DFT results

Calculations on indium-site zinc adjacent to indium-site titanium in bixbyite In2O3 (Ia-3) (charge +1, spin 1/2, on the In site with 6 O at a mean 2.19 Å and the In site with 6 O at a mean 2.19 Å, about C1 symmetry, nucleus: In with 6 O at 2.15 to 2.26 Å, 2.26 Å from the atom with the most spin) with HSE06 (remark: a lower, rearranged state exists) yield a quadrupole coupling eQVzz/h of ¹¹⁵In of 170 MHz, a field-gradient asymmetry η of 0.31, a net spin on the atom (in its Voronoi cell) of -0.005 electrons, a net s spin on the atom (in its PAW sphere) of -0.003 electrons, a net p spin on the atom (in its PAW sphere) of -0.005 electrons and a net d spin on the atom (in its PAW sphere) of -0.001 electrons.